Computed values

[OFR2] orthorhombic AsIn₄Sb₃ (space group Pmm2): formation energy from the elements = -0.20 eV atom⁻¹
[r2SCAN meta-GGA] IrPt2Cu (space group Pmmm): atomic volume = 14.2 Å3/atom